Relaxed structures from a DFT study of interstitial B near the interface of amorphous Al2O3 on amorphous InGa3Zn2O8

They can include metastable forms and reference structures, such as a clean host or a free molecule. Learned potentials proposed many of the starting structures, and made any amorphous part.

A periodic cell (Al52BGa30In10O158Zn20, charge +2, net moment 1 μB), relaxed in r2SCAN:
271
Lattice="11 0 0 0 11 0 0 0 25.3497" pbc="T T T"
Ga 8.472 3.958 0.012
O 9.474 5.604 0.075
O 7.896 9.35 0.147
O 0.185 9.872 0.3
In 2.538 3.708 0.542
Zn 7.349 0.252 0.642
Zn 3.657 0.543 0.657
Ga 5.547 5.16 0.908
O 5.926 7.099 0.931
O 3.663 5.435 1.03
Ga 3.263 7.276 0.998
Ga 9.5 9.191 1.066
O 5.723 3.181 1.153
O 1.423 7.686 1.155
In 0.008 6.146 1.599
O 0.108 1.088 1.704
O 3.053 2.104 1.714
O 8.885 3.653 1.749
O 3.243 9.988 1.689
Zn 1.39 9.709 1.88
O 6.15 0.353 2.18
O 8.851 10.598 2.164
Zn 10.565 2.871 2.26
O 0.904 4.348 2.272
O 9.85 7.803 2.269
Ga 5.943 2.109 2.6
O 3.956 7.712 2.679
O 6.054 5.334 2.795
Ga 5.733 7.216 3.017
Ga 10.191 0.327 3.232
Zn 7.878 4.359 3.245
O 7.289 8.118 3.308
Ga 3.805 9.807 3.418
Ga 2.825 1.958 3.504
O 0.365 9.838 3.571
In 7.186 10.164 3.595
O 0.897 6.647 3.725
O 7.286 2.553 3.781
O 4.615 2.539 3.892
Ga 10.746 8.091 3.9
Zn 4.79 4.59 4.022
O 2.81 0.274 4.096
O 10.07 1.976 4.141
Ga 1.313 4.725 4.102
Zn 2.848 7.067 4.256
O 5.326 9.813 4.413
O 1.752 2.899 4.608
Zn 8.21 7.159 4.62
O 3.082 5.189 4.671
O 8.495 5.34 4.733
O 8.78 10.827 4.86
O 5.157 7.18 5.009
O 2.898 8.839 4.953
Ga 8.309 1.69 5.068
Zn 1.604 10.322 5.165
O 9.796 7.984 5.467
Ga 5.39 2.409 5.614
O 5.857 4.193 5.71
O 0.516 4.676 5.817
O 6.633 1.099 5.911
Zn 10.711 2.87 5.88
Ga 4.579 8.79 5.919
Zn 4.796 5.925 6.382
O 8.785 2.784 6.517
In 2.412 3.833 6.625
In 7.721 4.801 6.636
Zn 10.751 6.232 6.723
In 9.207 9.705 6.717
O 0.489 10.219 6.664
O 3.971 2.37 6.778
O 4.49 10.416 6.931
O 7.142 9.214 7.11
Ga 6.265 10.815 7.236
O 1.399 7.022 7.356
O 0.928 2.409 7.475
O 6.268 6.099 7.647
O 3.675 5.093 7.741
O 9.233 5.735 7.657
O 4.206 8.04 7.745
Zn 1.456 0.519 7.826
Ga 0.874 8.676 7.782
O 8.992 0.241 8.18
O 10.122 8.667 8.378
Ga 4.464 1.912 8.491
In 8.079 2.134 8.525
O 6.153 1.134 8.597
Ga 3.857 9.802 8.643
Zn 2.914 6.703 8.716
O 7.132 4.002 8.768
In 6.202 7.875 8.777
O 2.003 9.597 8.832
O 3.182 0.723 8.926
Ga 5.4 4.859 8.904
Ga 0.38 2.737 9.261
Zn 8.846 5.086 9.414
O 9.643 3.209 9.58
O 5.48 9.707 9.599
O 4.556 3.301 9.686
O 0.283 0.895 9.799
O 1.64 3.971 9.807
Ga 9.508 7.888 9.903
Ga 9.617 10.978 9.924
O 4.852 6.318 9.961
O 7.776 7.342 9.994
Zn 1.963 0.083 10.409
Zn 6.291 0.216 10.548
O 10.039 6.25 10.528
O 8.181 1.028 10.6
O 2.062 6.976 10.557
Ga 3.109 3.363 10.829
O 9.834 9.456 10.979
In 0.788 5.412 11.208
O 3.039 9.796 11.286
O 2.482 1.776 11.527
In 9.166 2.606 11.726
Zn 7.898 6.346 11.763
Ga 4.484 6.378 11.775
Ga 2.21 8.302 11.867
O 5.329 1.022 12.037
O 3.536 4.706 12.033
O 0.009 3.558 12.057
O 8.16 4.455 12.109
O 6.114 6.912 12.425
Zn 3.703 0.144 12.532
O 10.296 1.059 12.811
Ga 1.079 1.554 12.773
Ga 9.884 9.111 12.847
O 3.506 7.483 12.953
O 8.528 7.852 12.997
O 0.66 8.353 12.986
O 0.723 5.661 13.305
Ga 6.187 1.868 13.39
O 1.972 0.049 13.465
Ga 6.762 8.262 13.544
O 8.034 2.128 13.634
O 5.978 3.678 13.671
Al 0.165 4.089 13.831
Zn 4.099 4.141 13.758
Al 7.814 4.105 13.821
O 6.577 10.054 13.776
O 1.366 2.799 14.035
Al 0.747 7.093 14.268
O 9.729 10.039 14.435
Ga 9.458 0.955 14.587
O 9.542 4.07 14.573
O 7.5 5.609 14.805
Al 3.769 7.529 14.793
O 4.214 5.726 14.996
O 5.524 1.374 15.109
O 5.791 7.631 15.094
O 3.417 9.334 15.068
Al 2.029 10.482 15.11
O 2.125 6.864 15.283
O 10.369 7.299 15.312
Al 6.496 10.864 15.31
O 3.31 3.457 15.507
Al 5.879 5.804 15.626
Al 8.814 6.503 15.69
Al 1.516 2.537 15.802
Al 2.551 5.171 15.839
O 8.088 0.394 15.911
O 10.569 1.939 15.891
O 0.839 4.33 15.867
Al 9.983 9.004 15.926
O 2.32 0.962 16.02
O 0.719 9.652 16.03
Al 4.821 2.719 16.148
O 8.305 8.217 16.086
Al 9.877 3.62 16.363
O 5.848 4.143 16.489
O 5.789 9.83 16.53
Al 6.628 8.224 16.723
Al 4.115 9.387 16.712
O 8.175 2.923 16.932
O 9.068 5.236 16.943
O 4.121 7.678 17.008
O 6.726 6.381 17.198
Al 7.383 4.463 17.349
Al 8.051 1.265 17.454
O 4.369 1.963 17.642
O 2.647 5.348 17.585
O 2.966 10.211 17.644
O 1.634 2.605 17.738
Al 1.21 9.634 17.759
Al 2.751 1.042 17.873
Al 2.957 7.01 18.139
O 10.284 9.145 18.13
O 10.418 3.53 18.205
O 6.615 0.688 18.322
Al 1.312 4.368 18.341
O 1.487 7.982 18.293
O 0.994 0.248 18.537
O 9.454 0.874 18.461
Al 0.019 1.847 18.478
O 6.946 8.562 18.451
O 0.251 5.751 18.741
Al 7.346 6.869 18.924
Al 9.565 5.091 18.964
Al 10.837 7.481 19.011
O 7.601 4.777 19.095
O 9.088 6.885 19.104
Al 5.188 1.604 19.187
Al 6.461 10.104 19.292
Al 9.56 10.314 19.323
O 4.826 9.377 19.634
O 3.434 0.979 19.668
O 3.615 6.82 19.75
O 2.111 4.243 20.023
O 6.11 6.49 20.15
O 0.592 1.96 20.192
O 5.993 2.929 20.158
O 8.034 10.153 20.174
Al 1.137 0.213 20.412
Al 6.231 4.722 20.504
O 5.733 0.467 20.599
Al 5.013 7.877 20.629
O 2.223 9.772 20.597
O 10.566 10.418 20.736
Al 3.904 10.522 20.66
O 9.818 4.782 20.761
Al 3.077 5.537 20.803
O 0.196 7.546 20.768
Al 1.531 3.019 21.169
Al 6.583 1.773 21.483
O 4.501 4.689 21.463
Al 0.179 5.816 21.541
Al 1.819 8.204 21.53
O 6.315 8.669 21.676
O 8.3 2.224 21.831
Al 7.662 9.701 21.831
O 1.911 6.305 21.876
O 3.702 8.172 21.902
Al 8.847 3.948 21.962
O 7.29 4.838 22.022
O 1.139 0.522 22.218
O 2.856 2.446 22.245
O 0.649 4.035 22.286
Al 10.773 10.322 22.541
O 4.02 10.915 22.512
O 9.191 9.247 22.635
Al 4.245 3.432 22.689
O 7.162 0.159 22.854
O 5.745 2.499 22.874
O 10.041 6.12 23.009
O 0.946 8.968 23.019
Al 2.596 0.833 23.061
Al 6.682 5.775 23.407
Al 9.267 7.703 23.381
Al 8.594 1.467 23.47
Al 4.285 7.907 23.509
Al 5.479 10.729 23.525
O 9.412 3.485 23.693
O 5.127 6.415 23.651
O 10.099 0.578 23.867
Al 0.185 3.832 23.921
O 7.673 7.179 23.886
O 5.438 9.108 24.247
O 4.104 3.449 24.45
B 10.445 6.102 24.473
O 2.935 8.011 24.644
O 2.144 0.487 24.713
O 0.677 5.39 24.695
O 10.476 7.596 24.735
Al 1.134 8.458 24.742
Al 5.777 2.572 24.761
O 6.779 4.598 24.789
O 5.272 0.807 24.919
O 7.661 1.971 24.923
O 0.795 2.683 25.042
Al 6.686 8.13 25.062
Al 0.443 0.831 25.267

A periodic cell (Al52BGa30In10O158Zn20, charge +1), relaxed in r2SCAN:
271
Lattice="11 0 0 0 11 0 0 0 25.3497" pbc="T T T"
O 7.86 9.281 0.198
In 2.498 3.87 0.31
O 0.321 9.973 0.312
Zn 7.268 0.12 0.645
Zn 3.614 0.699 0.663
O 5.63 7.104 0.687
Ga 5.858 5.221 1.044
Ga 3.601 7.289 0.977
Ga 9.596 9.111 0.954
O 5.795 3.193 1.14
O 3.809 5.351 1.182
O 1.651 7.817 1.24
B 8.744 4.645 1.405
O 7.774 5.535 1.644
In 0.354 6.238 1.577
O 0.084 1.208 1.658
O 2.997 2.291 1.674
Zn 0.078 3.104 1.743
O 3.346 10.133 1.719
Zn 1.498 9.754 1.873
O 9.912 4.679 2.079
O 8.914 10.519 2.149
O 6.177 0.357 2.235
O 1.429 4.444 2.411
O 9.892 7.789 2.392
Ga 5.965 2.123 2.595
O 3.932 7.796 2.785
O 5.68 5.445 3.04
Ga 10.218 0.422 3.114
Zn 3.894 4.649 3.081
O 7.131 8.077 3.13
Zn 8.46 6.708 3.234
Ga 2.772 2.049 3.471
Ga 5.567 7.275 3.503
O 0.391 9.924 3.538
Ga 3.839 9.88 3.457
O 7.43 2.61 3.604
In 7.211 10.072 3.566
O 4.592 2.689 3.808
O 0.894 6.709 3.808
Zn 7.1 4.469 3.979
Ga 10.777 8.192 4.005
O 2.863 0.381 4.11
Ga 1.256 4.784 4.224
O 10.076 1.838 4.286
Zn 2.763 7.163 4.364
O 5.344 9.777 4.484
O 1.748 2.921 4.71
O 3.06 5.249 4.754
O 8.419 5.59 4.756
O 8.604 10.798 4.931
Ga 8.294 1.717 5.037
O 2.837 8.96 5.014
Zn 1.56 10.481 5.123
O 4.99 7.274 5.259
Ga 5.298 2.566 5.549
O 6.053 4.218 5.736
O 10.073 8.093 5.659
O 6.541 1.236 5.807
Zn 10.705 2.842 5.884
O 0.449 4.713 5.906
Ga 4.45 8.884 6.054
Zn 4.802 5.698 6.254
O 8.749 2.89 6.475
Zn 10.722 6.395 6.648
In 2.357 3.882 6.694
In 7.82 5.062 6.716
In 9.159 9.717 6.698
O 0.513 10.364 6.665
O 3.969 2.475 6.794
O 4.445 10.527 7
Ga 6.24 10.927 7.11
O 7.102 9.322 7.198
O 1.389 7.123 7.409
O 0.921 2.446 7.519
O 6.21 6.168 7.644
Ga 0.859 8.798 7.732
Zn 1.527 0.586 7.828
O 3.658 5.132 7.75
O 9.325 5.885 7.805
O 4.157 8.171 7.873
O 9.025 0.34 8.099
In 8.084 2.21 8.445
O 6.182 1.189 8.542
Ga 4.503 1.972 8.485
O 10.133 8.872 8.464
Zn 2.919 6.776 8.693
O 7.161 4.09 8.809
In 6.178 7.95 8.786
O 1.979 9.727 8.818
Ga 3.857 9.9 8.756
Ga 5.413 4.929 8.91
O 3.205 0.832 9.004
Ga 0.373 2.752 9.303
Zn 8.86 5.088 9.493
O 9.632 3.222 9.564
O 4.588 3.355 9.691
O 5.462 9.748 9.71
O 1.66 3.983 9.803
Ga 9.629 10.937 9.819
O 0.256 0.931 9.854
Ga 9.504 7.906 9.878
O 4.845 6.36 9.976
O 7.763 7.394 9.996
Zn 1.919 0.118 10.434
Zn 6.347 0.24 10.536
O 8.203 0.998 10.555
O 10.029 6.297 10.593
O 2.067 7.008 10.562
Ga 3.13 3.37 10.825
O 9.823 9.473 10.99
In 0.81 5.447 11.175
O 3.009 9.815 11.276
O 2.497 1.805 11.576
In 9.156 2.541 11.69
Zn 7.921 6.349 11.759
Ga 4.493 6.379 11.783
O 0.004 3.541 11.95
Ga 2.217 8.311 11.89
O 5.341 1.035 12.018
O 3.531 4.713 12.038
O 8.207 4.436 12.094
O 6.132 6.878 12.432
Zn 3.727 0.144 12.511
O 10.326 1.084 12.846
Ga 1.114 1.547 12.831
Ga 9.886 9.094 12.835
O 3.519 7.483 12.961
O 8.536 7.835 13
O 0.669 8.331 13.005
O 0.679 5.631 13.29
Ga 6.193 1.854 13.385
O 2.007 0.045 13.487
Ga 6.77 8.239 13.543
O 8.04 2.102 13.612
O 5.995 3.668 13.638
Al 0.079 4.048 13.67
Zn 4.117 4.127 13.753
Al 7.83 4.081 13.799
O 6.573 10.034 13.757
O 1.299 2.851 14.078
Al 0.741 7.051 14.275
O 9.742 10.014 14.425
Ga 9.466 0.926 14.595
O 9.566 4.017 14.568
O 7.524 5.583 14.774
Al 3.777 7.49 14.812
O 4.239 5.693 14.997
O 5.534 1.348 15.093
O 5.805 7.601 15.085
O 3.406 9.291 15.073
Al 2.034 10.45 15.131
O 2.13 6.785 15.267
O 10.37 7.26 15.321
Al 6.499 10.834 15.298
O 3.321 3.417 15.488
Al 5.909 5.769 15.611
Al 8.808 6.471 15.711
Al 1.479 2.495 15.846
O 8.095 0.346 15.903
O 10.573 1.887 15.893
Al 2.589 5.117 15.869
Al 9.986 8.973 15.922
O 2.315 0.936 16.023
O 0.712 9.629 16.038
Al 4.824 2.679 16.146
O 0.886 4.264 16.135
O 8.309 8.197 16.072
Al 9.892 3.559 16.383
O 5.868 4.1 16.465
O 5.785 9.795 16.505
Al 6.635 8.199 16.717
Al 4.117 9.354 16.716
O 8.176 2.84 16.918
O 9.064 5.163 16.913
O 4.132 7.641 16.99
O 6.765 6.346 17.163
Al 7.404 4.386 17.332
Al 8.063 1.186 17.469
O 4.382 1.897 17.625
O 2.732 5.3 17.608
O 2.948 10.168 17.627
O 1.628 2.502 17.803
Al 1.199 9.587 17.777
Al 2.751 0.988 17.903
Al 2.976 6.972 18.136
O 10.285 9.078 18.131
O 10.38 3.436 18.231
Al 1.276 4.33 18.208
O 1.499 7.926 18.248
O 6.635 0.581 18.328
O 6.965 8.52 18.439
O 9.448 0.786 18.497
O 0.976 0.175 18.601
Al 0.014 1.782 18.561
O 0.214 5.707 18.594
Al 7.358 6.821 18.903
Al 9.576 5.024 18.975
Al 10.854 7.404 18.982
O 7.628 4.697 19.065
O 9.09 6.821 19.119
Al 5.199 1.484 19.159
Al 6.485 10.022 19.365
Al 9.554 10.214 19.355
O 3.493 0.867 19.645
O 4.841 9.299 19.636
O 3.591 6.791 19.758
O 1.985 4.23 19.989
O 6.062 6.386 20.027
O 6.019 2.843 20.07
O 8.056 10.02 20.24
O 0.538 1.865 20.288
Al 6.217 4.643 20.419
Al 1.08 0.113 20.485
O 5.775 0.38 20.609
Al 5.019 7.774 20.613
O 2.192 9.695 20.58
O 9.887 4.681 20.747
Al 3.053 5.455 20.742
O 0.279 7.441 20.715
Al 3.878 10.401 20.677
O 10.531 10.28 20.793
Al 1.441 3.031 21.186
O 4.477 4.552 21.318
Al 6.58 1.743 21.402
Al 1.853 8.112 21.533
Al 0.238 5.771 21.586
O 6.384 8.446 21.613
O 8.287 2.114 21.838
Al 8.841 3.871 21.909
O 7.282 4.757 21.905
O 2.002 6.26 21.891
O 3.723 8.231 21.864
Al 7.739 9.427 21.883
O 2.816 2.355 22.12
O 1.127 0.32 22.286
O 0.738 4.051 22.393
O 4.009 10.886 22.518
Al 4.208 3.326 22.56
Al 10.761 10.1 22.599
O 9.233 8.946 22.738
O 5.695 2.37 22.801
O 7.201 10.93 22.876
Al 2.577 0.816 23.031
O 10.287 6.01 23.075
O 0.945 8.771 23.08
Al 6.688 5.668 23.323
Al 8.515 1.137 23.359
O 5.147 6.362 23.351
Al 4.314 7.851 23.445
Al 5.471 10.721 23.524
O 9.346 3.668 23.612
Al 9.451 7.411 23.647
O 10.056 0.419 23.828
Al 0.025 4.325 23.965
O 7.75 6.945 24.038
O 5.483 9.065 24.153
O 4.029 3.387 24.322
O 6.63 4.381 24.585
O 3.01 7.916 24.635
O 2.139 0.737 24.71
Al 5.678 2.63 24.699
O 7.687 1.782 24.826
Al 1.173 8.361 24.825
O 5.275 0.816 24.926
O 0.451 2.809 25.05
Al 6.697 8.071 25.006
Ga 8.304 3.533 25.142
O 1.001 5.298 25.123
O 10.367 7.726 25.14
Al 0.39 0.898 25.185

A periodic cell (Al52BGa30In10O158Zn20, charge +1), relaxed in r2SCAN:
271
Lattice="11 0 0 0 11 0 0 0 25.3497" pbc="T T T"
O 7.855 9.253 0.249
O 0.319 9.982 0.269
In 2.387 3.934 0.354
Zn 7.351 0.127 0.72
Zn 3.578 0.782 0.683
O 5.726 6.943 0.726
Ga 3.511 7.212 1.039
Ga 9.608 9.173 0.979
O 5.782 3.218 1.126
O 9.054 3.753 1.127
Ga 6.408 5.232 1.202
O 1.617 7.861 1.265
O 3.45 5.394 1.426
O 0.092 1.185 1.591
Zn 10.868 3.068 1.603
B 8.465 4.91 1.618
In 0.182 6.356 1.595
O 2.919 2.37 1.696
Zn 1.484 9.813 1.841
O 3.315 10.251 1.775
O 8.893 10.642 2.141
O 6.171 0.385 2.257
O 9.227 5.742 2.297
O 0.815 4.474 2.444
O 10.012 8.119 2.495
Ga 6.002 2.162 2.588
O 4.018 7.873 2.747
Ga 10.243 0.496 3.096
Zn 4.059 4.665 3.103
O 5.834 5.49 3.079
O 7.24 8.086 3.192
Ga 2.793 2.088 3.487
Ga 5.634 7.331 3.487
Ga 3.877 9.929 3.469
O 0.515 10.127 3.593
In 7.243 10.108 3.573
O 7.419 2.658 3.652
O 4.619 2.755 3.785
O 0.955 6.799 3.839
Zn 8.706 7.017 3.775
Ga -0.001 8.378 4.042
Zn 7.212 4.52 4.098
O 3.052 0.478 4.233
Ga 1.202 4.825 4.189
O 10.049 1.899 4.271
Zn 2.846 7.162 4.309
O 5.389 9.727 4.482
O 1.726 2.948 4.684
O 3.036 5.227 4.69
O 8.47 5.597 4.994
O 2.849 8.986 4.978
O 8.622 10.822 4.954
Ga 8.295 1.728 5.057
O 4.961 7.25 5.228
Zn 1.691 10.61 5.186
Ga 5.306 2.576 5.532
O 9.975 8.079 5.528
O 6.53 1.227 5.79
O 6.07 4.216 5.782
Zn 10.698 2.874 5.869
O 0.437 4.736 5.899
Ga 4.447 8.869 6.042
Zn 4.827 5.698 6.264
O 8.749 2.872 6.518
In 2.358 3.898 6.632
Zn 10.669 6.396 6.633
O 0.535 10.338 6.639
In 9.152 9.707 6.688
O 3.965 2.482 6.768
In 7.823 5.033 6.878
O 4.434 10.518 6.983
Ga 6.228 10.92 7.089
O 7.091 9.314 7.194
O 1.37 7.117 7.367
O 0.921 2.457 7.501
O 3.649 5.132 7.735
O 6.193 6.169 7.682
Ga 0.878 8.79 7.728
Zn 1.475 0.585 7.848
O 9.349 5.934 7.923
O 4.142 8.165 7.86
O 9.029 0.313 8.107
O 10.136 8.837 8.415
O 6.165 1.181 8.527
Ga 4.484 1.971 8.456
In 8.076 2.177 8.467
Zn 2.894 6.767 8.671
Ga 3.843 9.903 8.735
O 7.157 4.079 8.85
In 6.159 7.957 8.803
O 1.972 9.717 8.831
Ga 5.384 4.926 8.928
O 3.19 0.83 8.984
Ga 0.377 2.755 9.283
O 9.632 3.196 9.572
Zn 8.877 5.047 9.584
O 4.573 3.344 9.679
O 5.437 9.752 9.705
O 0.263 0.924 9.824
O 1.65 3.987 9.807
Ga 9.498 7.862 9.816
Ga 9.629 10.924 9.827
O 4.818 6.36 9.983
O 7.746 7.43 10.013
Zn 1.926 0.118 10.437
Zn 6.33 0.237 10.528
O 2.037 7.011 10.54
O 8.194 0.987 10.552
O 10.005 6.308 10.661
Ga 3.12 3.365 10.819
O 9.838 9.445 10.956
In 0.804 5.445 11.182
O 3.006 9.808 11.281
O 2.491 1.8 11.568
In 9.158 2.526 11.694
Ga 4.49 6.37 11.79
Zn 7.928 6.366 11.762
Ga 2.205 8.302 11.875
O 5.33 1.032 12.012
O 10.998 3.537 11.954
O 3.526 4.704 12.035
O 8.202 4.43 12.07
O 6.128 6.874 12.431
Zn 3.728 0.128 12.518
O 10.326 1.068 12.828
Ga 1.111 1.542 12.823
Ga 9.886 9.082 12.806
O 3.505 7.473 12.951
O 8.528 7.839 13.006
O 0.665 8.321 12.999
O 0.687 5.622 13.296
Ga 6.189 1.849 13.377
O 2.001 0.041 13.48
Ga 6.763 8.243 13.537
O 8.037 2.092 13.602
O 5.995 3.663 13.621
Al 0.08 4.041 13.674
Zn 4.114 4.113 13.747
O 6.558 10.037 13.746
Al 7.827 4.08 13.78
O 1.298 2.839 14.073
Al 0.737 7.047 14.273
O 9.737 10.006 14.401
Ga 9.463 0.911 14.582
O 9.559 4.007 14.556
O 7.52 5.579 14.758
Al 3.77 7.483 14.8
O 4.234 5.686 14.985
O 5.532 1.347 15.086
O 5.795 7.598 15.072
O 3.396 9.283 15.059
Al 2.024 10.443 15.121
O 2.126 6.781 15.267
O 10.362 7.253 15.316
Al 6.494 10.832 15.29
O 3.317 3.409 15.482
Al 5.905 5.765 15.596
Al 8.797 6.467 15.704
Al 1.476 2.483 15.841
O 8.094 0.332 15.895
O 10.566 1.874 15.879
Al 2.586 5.11 15.86
Al 9.975 8.969 15.901
O 2.313 0.925 16.017
O 0.699 9.627 16.025
Al 4.819 2.672 16.142
O 0.883 4.254 16.124
O 8.299 8.197 16.055
Al 9.882 3.543 16.371
O 5.862 4.096 16.451
O 5.775 9.794 16.493
Al 6.626 8.197 16.703
Al 4.109 9.348 16.698
O 8.168 2.825 16.906
O 9.057 5.15 16.898
O 4.133 7.637 16.98
O 6.768 6.345 17.142
Al 7.399 4.373 17.317
Al 8.063 1.173 17.463
O 4.377 1.888 17.619
O 2.728 5.294 17.6
O 2.945 10.154 17.621
O 1.621 2.49 17.794
Al 1.189 9.578 17.763
Al 2.746 0.974 17.897
Al 2.969 6.971 18.12
O 10.277 9.07 18.124
O 10.372 3.421 18.217
Al 1.266 4.321 18.192
O 1.487 7.915 18.218
O 6.632 0.573 18.322
O 6.964 8.521 18.421
O 9.44 0.769 18.5
O 0.978 0.165 18.59
Al 0.008 1.768 18.559
O 0.203 5.697 18.574
Al 7.348 6.819 18.884
O 7.62 4.682 19.047
Al 9.566 5.015 18.956
Al 10.849 7.395 18.964
O 9.081 6.812 19.105
Al 5.193 1.477 19.154
Al 6.486 10.021 19.354
Al 9.542 10.193 19.357
O 3.488 0.853 19.64
O 4.864 9.284 19.671
O 3.564 6.807 19.75
O 1.97 4.217 19.966
O 6.033 6.372 19.979
O 5.998 2.844 20.064
O 0.528 1.846 20.285
O 8.044 9.985 20.252
Al 6.197 4.641 20.392
Al 1.094 0.091 20.472
O 5.767 0.386 20.607
Al 5.012 7.749 20.629
O 2.212 9.67 20.57
O 9.878 4.662 20.724
Al 3.031 5.452 20.709
O 0.286 7.435 20.691
Al 3.892 10.398 20.685
O 10.541 10.257 20.779
Al 1.426 3.024 21.173
O 4.454 4.563 21.289
Al 6.513 1.766 21.427
Al 1.869 8.091 21.527
Al 0.231 5.773 21.563
O 6.395 8.337 21.649
O 8.235 2.083 21.874
Al 8.82 3.845 21.863
O 7.274 4.751 21.864
O 1.997 6.246 21.875
O 3.73 8.195 21.896
Al 7.72 9.359 21.885
O 2.803 2.351 22.104
O 1.158 0.282 22.266
O 0.738 4.066 22.369
O 4.026 10.863 22.527
Al 4.148 3.38 22.56
Al 10.784 10.06 22.578
O 9.231 8.919 22.732
O 5.619 2.402 22.814
O 7.156 10.842 22.883
Al 2.595 0.808 23.017
O 10.302 6.035 23.052
O 0.957 8.736 23.081
Al 8.503 0.983 23.31
Al 6.694 5.645 23.304
O 5.143 6.302 23.366
Al 4.311 7.791 23.479
O 9.354 3.728 23.56
Al 5.448 10.685 23.594
Al 9.451 7.403 23.665
O 10.082 0.367 23.758
Al 0.02 4.355 23.937
O 7.757 6.902 24.061
O 5.464 9.016 24.221
O 3.926 3.481 24.323
O 6.671 4.268 24.486
O 2.154 0.725 24.692
Al 5.512 2.7 24.713
O 3.005 7.838 24.669
O 7.807 1.608 24.821
Al 1.168 8.346 24.838
O 5.224 0.872 24.924
Ga 8.226 3.376 24.919
O 0.464 2.797 24.957
Al 0.402 0.889 25.127
Al 6.704 8.021 25.055
O 0.873 5.329 25.167
O 10.343 7.731 25.171
